DFT results

MnSnSe4, neutral Se vacancy (next to 1 Mn and 2 Sn) in a sheet, 36-atom cell | DFT-HSE06 (remark: doubtful) | work function: 5.24 eV
WVTaSi6(010) (space group Fmm2, #42), 4.0 Å thick film | DFT-PBEsol | work function: 4.40 eV
Y4Au3Zn (space group P4/mmm), (110) surface, 5.0 Å film | DFT-PBEsol | work function: 3.40 eV
Ga2ZnMgSr(100) (space group I-4m2, #119), 4.4 Å thick film | HSE12s (remark: doubtful) | work function: 2.94 eV
CaMg4Ag2 (space group P42/mnm), (001) surface, 4.5 Å film | DFT-r2SCAN (remark: doubtful) | work function: 3.61 eV
Ti8Si (space group I4/mmm), (100) surface, 12.9 Å film | DFT-PBEsol | work function: 3.64 eV
FeTi2(101) (space group I4/mmm, #139), 8.4 Å thick film | DFT (LDA) | work function: 3.47 eV
Al2InPd8(100) (space group C2/m, #12), 19.3 Å thick film | DFT-PBEsol | work function: 4.57 eV
Ga2ZnSr2(010) (space group C2/m, #12), 7.1 Å thick film | DFT-PBEsol | work function: 3.33 eV
InPd4Y5(110) (space group P4/mmm, #123), 9.9 Å thick film | N12 | work function: 2.94 eV
Ag2Cu3 (space group P4/nmm), (101) surface, 11.3 Å film | DFT-r2SCAN | work function: 4.27 eV
NbCoAl (space group Pnma), (100) surface, 12.1 Å film | DFT-HSE06 | work function: 4.08 eV
MoWZn2N4(11-20) (space group P-6m2, #187), 5.8 Å thick film | rev-vdW-DF2 | work function: 4.28 eV
ZnMoNb2(110) (space group P4/mmm, #123), 4.6 Å thick film | TASK | work function: 4.37 eV
Al2Zn3Cu4(10-10) (space group P-3m1, #164), 3.6 Å thick film | DFT-HSE06 | work function: 3.76 eV
Rh2Cr(101) (space group I4/mmm, #139), 12.9 Å thick film | DFT-r2SCAN | work function: 4.50 eV